Computed values

RPBE predicts that palladium silicide (space group P-62m, no. 189) (structure type Fe2P, shear plane (0001), shear direction [-12-10], other σij = 0) has a true shear stress at a shear strain of 1.4% of 1.26 GPa, a true shear stress at a shear strain of 3.5% of 3.11 GPa, a true shear stress at a shear strain of 7% of 5.88 GPa, a true shear stress at a shear strain of 10.5% of 7.68 GPa, a true shear stress at a shear strain of 12.2% of 8.31 GPa and a true shear stress at a shear strain of 14% of 8.74 GPa. RPBE predicts that boron arsenide (space group F-43m, no. 216) (fully relaxed (110)[1-10] shear deformation) has a true shear stress at a shear strain of 42% of 22.0 GPa, a true shear stress at a shear strain of 45.5% of 21.7 GPa and a true shear stress at a shear strain of 49% of 20.8 GPa. RPBE predicts that ruthenium dioxide (space group P42/mnm, no. 136) (rutile-type structure, shear on (110) along [001], other stresses relaxed) has a true shear stress at a shear strain of 1.4% of 1.55 GPa, a true shear stress at a shear strain of 3.5% of 3.87 GPa, a true shear stress at a shear strain of 7% of 7.70 GPa, a true shear stress at a shear strain of 10.5% of 11.4 GPa, a true shear stress at a shear strain of 14% of 15.0 GPa and a true shear stress at a shear strain of 17.5% of 18.3 GPa. DFT-r2SCAN predicts that BN (space group P63mc) (wurtzite structure, in shear on (0001) along [1-100], other stresses relaxed) has a true shear stress at a shear strain of 1.4% of 4.89 GPa, a true shear stress at a shear strain of 3.5% of 12.2 GPa, a true shear stress at a shear strain of 7% of 24.1 GPa, a true shear stress at a shear strain of 10.5% of 35.4 GPa, a true shear stress at a shear strain of 14% of 45.8 GPa and a true shear stress at a shear strain of 17.5% of 55.0 GPa. RPBE predicts that zinc selenide (space group F-43m, no. 216) (fully relaxed (111)[11-2] shear deformation) has a true shear stress at a shear strain of 1.4% of 0.28 GPa, a true shear stress at a shear strain of 3.5% of 0.68 GPa, a true shear stress at a shear strain of 7% of 1.28 GPa, a true shear stress at a shear strain of 10.5% of 1.81 GPa, a true shear stress at a shear strain of 14% of 2.26 GPa and a true shear stress at a shear strain of 17.5% of 2.65 GPa. DFT-r2SCAN gives ruthenium monosilicide (space group Pm-3m, no. 221) (relaxed (110)[001] shear, constant hydrostatic P = 4 GPa, stress and strain measured from the pressurized state) a true shear stress at a shear strain of 1.4% of 1.17 GPa, a true shear stress at a shear strain of 3.5% of 3.15 GPa, a true shear stress at a shear strain of 7% of 6.89 GPa and a true shear stress at a shear strain of 10.5% of 10.6 GPa. DFT-PBEsol gives barium titanate (space group P4mm, no. 99) (tetragonal perovskite cell, (010) plane sheared in [101], only that shear stress nonzero) (remark: in r2SCAN the structure is unstable, or nearly so, even before it's strained; the structure may change to another form before the highest stress) a true shear stress at a shear strain of 15.8% of 10.6 GPa, a true shear stress at a shear strain of 17.5% of 10.6 GPa and a true shear stress at a shear strain of 21% of 9.94 GPa. RPBE gives silica (space group P41212, no. 92) (low cristobalite, (010)[100] shear, all other stress components relaxed) (remark: past the peak, where the crystal may have given way; past the first instability in r2SCAN) a true shear stress at a shear strain of 57.8% of 12.2 GPa. DFT-r2SCAN predicts that hafnium oxide (space group Pca21, no. 29) (polar orthorhombic structure with a > c > b, (001) plane sheared in the [100] direction, all other stresses relaxed to zero) has a true shear stress at a shear strain of 1.4% of 1.37 GPa, a true shear stress at a shear strain of 3.5% of 3.33 GPa, a true shear stress at a shear strain of 5.2% of 4.79 GPa, a true shear stress at a shear strain of 6.1% of 5.35 GPa, a true shear stress at a shear strain of 7% of 5.77 GPa and a true shear stress at a shear strain of 7.4% of 5.85 GPa. optB88-vdW gives tin disulfide (space group P-3m1, no. 164) (1T polytype, shear on the (0001) plane along [1-100], all other stress components relaxed) (remark: the indices depend on the axes' setting, which may be turned 180° about c from the usual one) a true shear stress at a shear strain of 14% of 0.31 GPa. DFT-PBEsol predicts that zirconia (space group P21/c, no. 14) (baddeleyite structure, a < b < c, β = 99°, (011)[100] shear, all other stress components relaxed) has a true shear stress at a shear strain of 15.8% of 12.4 GPa.